First-principles data

| Crystal | Space group | System | Functional | Result | experiment |
|---|---|---|---|---|---|
| Ta2SnO6 | C2/c | +2% uniaxial strain along [010], other dimensions held | DFT-HSE06 | computed minimum direct band gap 3.237 eV; strain energy per atom 3.462 meV/atom; uniaxial stress σ (positive in tension) 4.229 GPa | - |
| Sc2CuInO5 | P3m1 | at a pressure of 6 GPa | DFT-HSE06 | computed minimum direct band gap 0.245 eV | - |
| CaSc2O4 | Pnma | shear strain of +1.8% between the [100] and [010] directions | MN12-SX | computed minimum direct band gap 5.473 eV | - |
| Ag3P11 | Cm | (100) biaxial strain, ε = -2% | DFT-PBEsol | computed minimum direct band gap 0.985 eV | - |
| Ar | Fm-3m | at 4 GPa | evGW0@r2SCAN | computed minimum direct band gap 14.02 eV | Ar (fcc, Fm-3m) at ambient pressure: band gap 14.2 eV |
| AsSe | P21/c | under uniaxial strain of +2% in the [010] direction | HSE06+D3(BJ) | computed minimum direct band gap 2.221 eV | - |
| AgHgSI | Pmma | (001) biaxial strain, ε = +0.8% | GW (G0W0@r2SCAN) | computed minimum direct band gap 2.423 eV | - |
| C9H5N | P-1 | at a pressure of 2 GPa | SG4 | computed minimum direct band gap 2.826 eV | - |
| HfSe2I2 | P-1 | - | revM06 | computed minimum direct band gap 3.696 eV | - |
| ZnHgS2 | P21/m | - | B3LYP | computed minimum direct band gap 2.061 eV | - |
| K4WO5 | I4 | (110) biaxial strain, ε = -1% | DFT-HSE06 | computed minimum direct band gap 4.826 eV; strain energy per atom 0.471 meV/atom; average in-plane normal stress (+ tensile, − compressive) -0.558 GPa | - |
| antifluorite Rb2O | Fm-3m | at 1 GPa | DFT-r2SCAN | computed minimum direct band gap 2.640 eV | - |